r2SCAN+rVV10 gives C12H12CoN2O6V2 (#2) a hole mass (along b) of 8.7 m_e. r2SCAN+U predicts that Ba2CeUO6 (C2/m) has an electron density of states mass of 2.2 m_e, an effective density of conduction states at 300 K of 8e+19 per cm³, a distance to the next conduction band of its spin of 0.06 eV, a distance to the conduction bottom of the other spin of 0.13 eV, a hole density of states mass of 33 m_e and an effective density of valence states at 300 K of 4.8e+21 per cm³. HSE06 predicts that Ba4GaTaO8 (#65) has a computed least direct gap of 4.84 eV, a computed band gap with spin-orbit coupling of 4.80 eV and a computed least direct gap with spin-orbit coupling of 4.80 eV. r²SCAN gives UTeS (#62) a plasma frequency of 0.62 eV, a rms Fermi velocity of 1.86 ×10⁵ m/s, a resistivity times mean free path of 330 ×10⁻¹⁶ Ω m², a lowest plasma frequency of 0.51 eV, a highest plasma frequency of 0.75 eV and a resistivity times mean free path along best axis of 247 ×10⁻¹⁶ Ω m². r2SCAN+U+rVV10 predicts that cubic perovskite TlMnCl3 (#221) has a net moment of 0.00 μB per atom. r2SCAN with spin–orbit coupling gives KNa4CuO2Se (#123) a r2SCAN gap with the coupling of 1.85 eV. r²SCAN gives LiTl3Zr2S6 (#12) a distance to the next valence band of 0.91 eV. r²SCAN predicts that Zr6MoSb2 (#189) has a colour CIELAB (L*) of 78, a colour CIELAB (a*) of -2, a colour CIELAB (b*) of 4 and a colour CIELAB (C*) of 4.